DFT results

* Ti4VIr5 (Pmmm): DFT (r2SCAN) DOS(E_F) 0.56 per eV per atom
* InZnAu₄Mg₂ (R3̄m, no. 166): DFT (r2SCAN) DOS(E_F) 0.27 per eV per atom
* Ni2AuAl (Pmmn): DFT (r2SCAN) DOS(E_F) 0.41 per eV per atom
* Ni₃La₄O₁₀ (Cmce, no. 64): r2SCAN+U DOS(E_F) 0.11 per eV per atom
* Mn2CoPd (P4/mmm): DFT (r2SCAN) DOS(E_F) 0.30 per eV per atom
* PtPdTiSc (F4̄3m, no. 216): DFT (r2SCAN) DOS(E_F) 1.00 per eV per atom
* ordered Ba₀.₇₅Sr₀.₂₅Pt₂ (R3m, no. 160): DFT (r2SCAN) DOS(E_F) 0.53 per eV per atom
* AuTi₃C₂ MAX phase: DFT (r2SCAN) DOS(E_F) 0.56 per eV per atom